Computed values

Task: estimate the RPBE result for Mg diffusion along the Σ5(210)[001] STGB in fcc Ir (remark: the same calculation in r2SCAN missed its lab check).
Answer: migration barrier of the pair of substitutional Mg and a vacancy on Ir sites (along [001]) 2.11 eV, migration barrier of the pair of substitutional Mg and a vacancy on Ir sites (along [1-20]) 2.37 eV, migration barrier of the Mg interstitial or interstitialcy (along [001]) 1.69 eV and migration barrier of the Mg interstitial or interstitialcy (along [1-20]) 1.98 eV